DFT results

MS0 predicts that Hf incorporated on the In sublattice (11-fold site) in Pt2In3 (P-3m1) (doped with 16.7% hafnium) has an average DOS within approximately ±0.4 eV of the Fermi level of 0.277 states/eV per atom.